According to DD-PBE0 on HSE06 geometries, the vacancy-P pair (VSi–PSi) in 4H-SiC (4H polytype, charge -1, spin 1, on the hexagonal site of Si and the quasi-cubic site of Si, about Cs symmetry, nucleus: C with 4 Si at 1.88 to 1.91 Å, 2.95 Å from the atom with the most spin, mean of 2 alike) has a ¹³C isotropic hyperfine parameter a_iso of 6.19 MHz, a dipolar part of the ¹³C hyperfine interaction, (A∥ − A_iso)/2 of 2.74 MHz and a site spin magnetisation (Voronoi-cell integration) of 0.046 electrons. At the DD-PBE0 on HSE06 geometries level, a divacancy (V2) (VC–VC) in cubic diamond (C) (charge +1, spin 1/2, about Cs symmetry, nucleus: C with 3 C at 1.49 to 1.51 Å, 3.1 Å from the atom with the most spin) (remark: may be spin-contaminated) shows a ¹³C isotropic hyperfine parameter a_iso of -54.6 MHz, a dipolar part of the ¹³C hyperfine interaction, (A∥ − A_iso)/2 of -21.1 MHz and a site spin magnetisation (Voronoi-cell integration) of -0.207 electrons.